DFT results

| Formula | Space group | Case | Functional | Remark | Smallest-magnitude principal value of the ²⁵Mg hyperfine tensor [MHz] | Intermediate-magnitude principal value of the ²⁵Mg hyperfine tensor [MHz] | Magnesium-25 hyperfine interaction along the principal axis of strongest coupling [MHz] |
|---|---|---|---|---|---|---|---|
| β-Ga2O3 | C2/m | Ge on Ga's site next to Mg on Ga's site, charge +1, spin 1/2, on the Ga site with 4 O at a mean 1.84 Å and the Ga site with 6 O at a mean 2.00 Å, about C1 symmetry, nucleus: Mg with 6 O at 1.99 to 2.11 Å, part of the defect, 2.1 Å from the atom with the most spin | HSE06 | the isotropic part lacks core polarization | 1.05 | 1.65 | 1.71 |
| 4H-SiC | P63mc | Mg on Si's site next to P on C's site, 4H polytype, charge +1, spin 1, on the quasi-cubic site of C and the quasi-cubic site of Si, about Cs symmetry, nucleus: Mg with 4 C at 2.02 to 2.44 Å and 1 P at 2.36 Å, part of the defect, 2.11 Å from the atom with the most spin | HSE06 | the isotropic part lacks core polarization | -0.35 | -3.08 | -6.13 |
| wurtzite AlN | P63mc | Li on Al's site next to Mg on Al's site, charge -1, spin 1, about Cs symmetry, nucleus: Mg with 4 N at 2.01 to 2.05 Å, part of the defect, 2.02 Å from the atom with the most spin | HSE06 | the isotropic part lacks core polarization | 1.14 | 2.03 | 2.13 |
| periclase (magnesium monoxide) | - | N incorporated on the O sublattice neighboring a vacancy on the O sublattice, charge +2, spin 1/2, about C2 symmetry, nucleus: Mg with 5 O at 2.03 to 2.11 Å and 1 N at 2.19 Å, 2.19 Å from the atom with the most spin, mean of 2 alike | HSE06 | the isotropic part lacks core polarization | -2.37 | -2.38 | -8.04 |